Simulation summary

An N atom (in C10H31N5Ta; bonded to H, 2 C and Ta; donating an H bond to O) of reacted Ta(NMe2)5 (turned into C10H31N5Ta (with H from the slab, on O)) on OH-terminated m-ZrO2(-111) (4.5 bridging OH nm⁻²) (coverage 0.75 per nm²) was studied in r2SCAN ΔSCF on r2SCAN+rVV10 geometries (remark: its lab check passed, but had no case like this; other products may be lower), where its N 1s BE (vs. E_vac of the adsorbate-free surface, one-point calibration to experiment) equals 404.21 eV. an extra N atom in amorphous W2C (mean over cells, most stable site half filled in equilibrium with ideal N2 gas) was studied in r2SCAN meta-GGA (remark: not checked against measurements; a most stable site has a host atom moved to another place, and a lower one may have been missed; a learned potential made the glass), where its base-10 logarithm of the gas pressure in bar at 25 °C equals -30.8, its base-10 logarithm of the gas pressure in bar at 100 °C equals -22.7 and its base-10 logarithm of the gas pressure in bar at 400 °C equals -8.5. Within LAK on r2SCAN geometries, crystalline AlP (F-43m) containing 6.25 Se_P impurities per hundred P sites (1.5×10²¹ cm⁻³) (periodic array of neutral dopants, at the undoped r2SCAN lattice, no spin-orbit coupling) (remark: the same calculation in HSE06 missed its lab check) is found to have a Fermi level position with respect to the valence band edge (EF − Ev) of 2.895 eV, an optical effective mass of electrons m*_opt of 0.472 m_0 and an unscreened Drude plasma energy of 2.11 eV. the reaction N2H4* → 2 NH2* on Ru(0001) precovered with 1.3 hfac per nm² (1.59 nm² cell, hfac: hexafluoroacetylacetonate) was studied in RPBE//rev-vdW-DF2 (remark: not checked against measurements), where its reaction energy with each species adsorbed separately equals -0.92 eV. the reaction Mo(N(CH3)2)4* → Mo(N(CH3)2)3* + N(CH3)2* on Mo/Si-terminated tetragonal MoSi2(110) was studied in optB88-vdW//rev-vdW-DF2 (remark: the same calculation in rev-vdW-DF2 missed its lab check), where its intrinsic activation energy of the surface step, from the adsorbed reactant equals 1.01 eV and its ETS − E(gas-phase reactant) equals -3.07 eV. The reaction AsH3(g) → AsH2* + H* (dissociative adsorption) at two top atoms that face each other across a trough (bare Si and bare Si) on otherwise H-covered Si(110) (1.25 nm² cell) was studied in r2SCAN+rVV10 (remark: not checked against measurements), where its ΔE_ads before reaction (negative if bound) equals -0.23 eV and its E(product) − E(separated reactants) equals -2.64 eV. Be on Ga's site next to Ti on Ga's site in beta-Ga2O3 [C2/m] (charge +1, spin 1/2, on the Ga site with 4 O at a mean 1.84 Å and the Ga site with 6 O at a mean 2.00 Å, about Cs symmetry, nucleus: Ti with 6 O at 1.87 to 2.10 Å, part of the defect, 3.51 Å from the atom with the most spin) was studied in PBEsol on HSE06 geometries, where its local spin population from Voronoi analysis equals -0.002 electrons. Within HSE06 on r2SCAN geometries, an O atom (bonded to 1 In and 3 Zn; to 2 In and 2 Zn without the defect; 3.94 Å from the defect) at interstitial H (charge -1; as H on metal; nearest metals Zn at 1.7 Å, In at 1.9 Å, In at 2.8 Å, Zn at 2.8 Å and Zn at 2.9 Å) in amorphous oxide of In and Zn in the atomic ratio 1:5 (remark: such values missed their lab check; a learned potential made the glass; usually not the lowest form at this charge) is found to have a ¹⁷O quadrupole coupling constant (C_Q) of -1.26 MHz. Within rev-vdW-DF2, the band of the O-H stretch of hydrogen-bonded OH bonded to Si (one mode per cell) at the reacting site after the step O-HfCl3* + H2O2 → O-HfCl2(OOH)* + HCl (earlier: HfCl4 binds at O-H and loses Cl as HCl) on low-cristobalite SiO2(101) (single-silanol coverage: 4.9 nm⁻²) (1.6 nm² cell) (remark: not checked against measurements; the product may have lower forms) is found to have an infrared intensity per cell for polarization perpendicular to the surface of 220 km/mol. Cu_Zn–Li_Zn in ZnO (charge -1, spin 1/2, about Cs symmetry, nucleus: Li with 4 O at 1.96 to 2.03 Å, part of the defect, 3.12 Å from the atom with the most spin) was studied in PBEsol on HSE06 geometries, where its isotropic hyperfine constant a(⁷Li) equals 0.56 MHz, its dipolar HFCC A_dip of ⁷Li (A∥ = A_iso + 2A_dip) equals 1.05 MHz, its ⁷Li quadrupolar coupling constant CQ equals -0.04 MHz and its local spin population from Voronoi analysis equals 0.003 electrons. Within r2SCAN molecular dynamics, the recoil ejection of Ge from the surface of pristine rutile GeO2(110) (kick along the outward normal to the Ge atom, which has 6 Ge-O bonds to the surface and lies 1.09 Å below the highest atom, 1.07 nm² cell at 0 K, one trajectory after a recoil of 9.053 eV, the departing fragment being the kicked atoms with any ligands that hung on them, less any that have broken away) (remark: may be off, as the trajectory didn't conserve energy well) is found to have a force pulling the departing fragment back at t = 195.11 fs of -1.04 eV/Å. Within r2SCAN with a full core hole, an O atom (neighbours In at 2.04 Å (which has 4 O), In at 2.07 Å (5 O), In at 2.13 Å (5 O); 2.83 Å from the defect) at an O vacancy (charge +2; the missing O was bonded to 3 In; nearest metals In at 2.3 Å, In at 2.4 Å, In at 3.3 Å, In at 3.4 Å and In at 4.0 Å) in amorphous In2O3 (a-In2O3) (1 eV broadening, energy scale calibrated to ZnO's measured peak) (remark: not checked against measurements; a learned potential made the glass; includes a lasting rearrangement of the glass) is found to have an O K-edge absorption intensity at the top of peak 1 of 3 (as a cross section) of 1.25 Mb, a σ_abs at O K-edge peak 2 of 3 of 0.63 Mb and a σ_abs at the 3rd of 3 O K-edge peaks of 0.50 Mb.